First-principles data

When SrPd3Au2 [P6/mmm] is calculated with r²SCAN+SOC, the DOS within ~0.4 eV of EF is 0.543 states/eV per atom.
When a Cu5PdY6(010) slab [Cmmm] (d_slab = 21.8 Å) is calculated with r²SCAN+SOC, the workfunction is 3.2 eV.
When Cd substituting for Nb in WC-type NbN [P-6m2] (1 in 18) is calculated with DFT (PBEsol), the energy of substitution is 5.1 eV.
We ran DFT (PBEsol) on a neutral Ti-on-Ni antisite in TiPdNiAl [F-43m] (32-atom cell, from the pure elements) and found that its E_form is 1.0 eV.